{"compound": "IrB", "space_group": "Cmcm", "system": "(100) surface", "method": "learned potential, on a structure that it relaxed and DFT didn't", "MLIP adsorption energy of Si (MLIP-relaxed structure, no DFT relaxation) [eV]": 0.61}